Pt<sub>4</sub>Mn<sub>3</sub>Al [Im-3m] by PBEsol (remark: not the ground state) -> D(E) averaged from about 0.2 eV below to about 0.2 eV above E<sub>F</sub> 0.569 states/eV per atom, degree of spin polarisation around E<sub>F</sub> -34.19 %, elastic stiffness constant C<sub>11</sub> 132.2 GPa, elastic stiffness constant C<sub>12</sub> 220.3 GPa, elastic stiffness constant C<sub>44</sub> 107.1 GPa, largest single-site spin moment (m<sub>max</sub>) 3.775 Bohr magnetons
InSnTe<sub>2</sub> [P4/mmm], -0.5% equibiaxial strain in (001) by r2SCAN -> D(E) averaged from about 0.2 eV below to about 0.2 eV above E<sub>F</sub> 0.392 states/eV per atom, mean Fermi speed 6.257 10⁵ m/s, total energy per atom referenced to zero strain 0.660 meV per atom, average in-plane stress (tensile positive) -0.395 GPa